{"formula": "PtAu", "sg": "P63/mmc", "case": "neutral Pt vacancy, 48-atom cell, Pt-rich", "xc": "PBEsol", "E_form [eV]": 1.29}
{"formula": "PbSe3", "sg": "Pnma, no. 62", "case": "neutral point defect V_{Pb}, 32-atom cell, Pb-rich", "xc": "r²SCAN+rVV10", "E_form [eV]": 1.96}
{"formula": "AgPt2Hf", "sg": "P4/mmm, no. 123", "case": "neutral point defect Pt_{Hf}, 32-atom cell, from the pure elements", "xc": "PBEsol", "E_form [eV]": 2.92}
{"formula": "Rb2Co2NiS4", "sg": "Fmmm", "case": "neutral Co vacancy, 36-atom cell, from the pure elements", "xc": "r²SCAN", "E_form [eV]": 1.19}
{"formula": "Al3Ga4P3As4", "sg": "R3m, no. 160", "case": "neutral point defect V_{As} (site 3 of 4), 42-atom cell, from the pure elements", "xc": "PBEsol", "remark": "doubtful: it relaxed to a cell whose proportions differ from the given one's by over 8%", "E_form [eV]": 3.56}
{"formula": "Al4NiIrRu2", "sg": "R-3m, no. 166", "case": "neutral point defect Ir_{Al} (8-fold site), 32-atom cell, from the pure elements", "xc": "BLYP", "remark": "doubtful: it includes the strain energy of another functional's geometry", "E_form [eV]": 2.81}
{"formula": "CdPdCa", "sg": "Pnma, no. 62", "case": "neutral point defect V_{Ca}, 24-atom cell, from the pure elements", "xc": "r²SCAN+D3(BJ)", "E_form [eV]": 2.91}
{"formula": "ZnPd2Sr", "sg": "C2/m, no. 12", "case": "neutral point defect V_{Zn} (site 2 of 2), 36-atom cell, from the pure elements", "xc": "r²SCAN", "E_form [eV]": 1.51}
{"formula": "GaAl3N3P", "sg": "Cm", "case": "neutral N vacancy (site 6 of 6), 32-atom cell, from the pure elements", "xc": "r²SCAN", "E_form [eV]": 5.20}
{"formula": "Zr8C3N5", "sg": "Cm, no. 8", "case": "neutral point defect V_{C} (site 3 of 3), 48-atom cell, from the pure elements", "xc": "LDA", "remark": "doubtful: it includes the strain energy of another functional's geometry", "E_form [eV]": 1.28}
{"formula": "Sc4MoAl3", "sg": "I4/mmm", "case": "neutral Al vacancy (8-fold site), 32-atom cell, from the pure elements", "xc": "HSE06", "remark": "doubtful: it includes the strain energy of another functional's geometry", "E_form [eV]": 2.54}
{"formula": "Zn4Mg4Ba3", "sg": "I-42m, no. 121", "case": "neutral point defect V_{Zn}, 33-atom cell, from the pure elements", "xc": "rev-vdW-DF2", "remark": "doubtful: it includes the strain energy of another functional's geometry", "E_form [eV]": 0.44}
{"formula": "Mo7W5", "sg": "P2/m, no. 10", "case": "neutral point defect V_{W} (site 4 of 4), 24-atom cell, Mo-rich", "xc": "r²SCAN+SOC", "remark": "doubtful: it includes the strain energy of another functional's geometry", "E_form [eV]": 3.39}
{"formula": "spinel magnesium indium selenide", "case": "neutral point defect Mg_{i}, 28-atom cell, from the pure elements", "xc": "r²SCAN+D3(BJ)-ATM", "E_form [eV]": 0.12}
{"formula": "Mg2ScSbO6", "sg": "R3", "case": "neutral Sc interstitial, 40-atom cell, from the pure elements", "xc": "PBEsol", "E_form [eV]": 0.26}
{"formula": "GaIn6PAs6", "sg": "P1, no. 1", "case": "neutral point defect V_{In} (site 4 of 6), 42-atom cell, from the pure elements", "xc": "r²SCAN", "E_form [eV]": 3.88}
{"formula": "Sn3Si4", "sg": "C2/m, no. 12", "case": "neutral point defect V_{Si} (site 2 of 4), 42-atom cell, Sn-rich", "xc": "r²SCAN", "E_form [eV]": 2.26}
{"formula": "Rb4HCl2Br", "sg": "P2/m", "case": "neutral Cl vacancy (site 2 of 2), 32-atom cell, from the pure elements", "xc": "WC", "remark": "doubtful: it includes the strain energy of another functional's geometry", "E_form [eV]": 5.07}
{"formula": "PbSi2C3", "sg": "P3m1", "case": "neutral C vacancy (site 4 of 6), 36-atom cell, from the pure elements", "xc": "PBEsol", "E_form [eV]": 3.50}
{"formula": "Mn3Hf2Ge", "sg": "R-3m, no. 166", "case": "neutral point defect V_{Hf}, 24-atom cell, from the pure elements", "xc": "AM05", "remark": "doubtful: it includes the strain energy of another functional's geometry", "E_form [eV]": 3.72}
{"formula": "ZrTaV2Ge2", "sg": "P4mm", "case": "neutral Ge vacancy (next to 4 Ta, 4 V and 1 Zr), 24-atom cell, from the pure elements", "xc": "mBEEF", "remark": "doubtful: it includes the strain energy of another functional's geometry", "E_form [eV]": 4.16}
{"formula": "TiSn2Pt2Se10", "sg": "P3m1", "case": "neutral Sn vacancy (site 1 of 2), 45-atom cell, from the pure elements", "xc": "PBEsol", "remark": "doubtful: it includes the strain energy of another functional's geometry", "E_form [eV]": 2.48}
{"formula": "AlCuIrTi", "sg": "F-43m, no. 216", "case": "neutral point defect V_{Cu}, 32-atom cell, from the pure elements", "xc": "r²SCAN+SOC", "E_form [eV]": 0.30}
{"formula": "In2TlCsI4", "sg": "P2/m, no. 10", "case": "neutral point defect V_{In} (site 1 of 2), 32-atom cell, from the pure elements", "xc": "PBEsol", "E_form [eV]": 0.75}